With PBEsol, we obtain for a neutral Ta vacancy defect in PtRuTa2 in I4/mmm (32-atom cell, from the pure elements) an energy of formation of 2.7 eV.
With HSE06, we obtain for a neutral native Nb interstitial in Nb2PdSe6 in C2/m (27-atom cell, from the pure elements) (remark: doubtful: it includes the strain energy of another functional's geometry) an energy of formation of 0.6 eV.
With r²SCAN+D3(BJ)-ATM, we obtain for a neutral O interstitial in NSi3Ti5 in P6_3/mcm (36-atom cell, from the pure elements) an energy of formation of -2.0 eV.
With PET-OMAD-S (machine-learned potential), we obtain for a neutral Te vacancy defect (8-fold site) in As2Sc7Te2 in Imm2 (33-atom cell, from the pure elements) an energy of formation of 3.8 eV.